Calculated properties

formula & space group & theory & result \\
\hline
ScCo5P2 & Immm & DFT (r2SCAN) & resistivity times mean free path along worst axis 24.7 ×10⁻¹⁶ Ω m² \\
Ca2NiO4 & I4/mmm & r2SCAN+U & resistivity times mean free path along worst axis 26.4 ×10⁻¹⁶ Ω m²; spin polarisation of current 100 % \\
orthorhombic vanadium manganese germanide (VMnGe) & Pnma & DFT (r2SCAN) & resistivity times mean free path along worst axis 49.6 ×10⁻¹⁶ Ω m²; spin polarisation of current -66 % \\
orthorhombic nickel zirconium nitride (NiZr$_{6}$N$_{4}$) & Cmcm & DFT (r2SCAN) & resistivity times mean free path along worst axis 26.5 ×10⁻¹⁶ Ω m² \\
orthorhombic Ti-Ag-In compound Ti$_{3}$Ag$_{2}$In$_{3}$ & Immm & DFT (r2SCAN) & resistivity times mean free path along worst axis 53.0 ×10⁻¹⁶ Ω m² \\
tetragonal Mg-Zr-Pt compound MgZrPt$_{6}$ & P4/mmm & DFT (r2SCAN) & resistivity times mean free path along worst axis 13.8 ×10⁻¹⁶ Ω m² \\
Sr2TiPt4Sn3 & P-4m2 & DFT (r2SCAN) & resistivity times mean free path along worst axis 142 ×10⁻¹⁶ Ω m² \\
orthorhombic strontium actinium cobalt oxide (SrAcCoO$_{4}$) & Ama2 & r2SCAN+U & resistivity times mean free path along worst axis 350 ×10⁻¹⁶ Ω m²; spin polarisation of current 100 % \\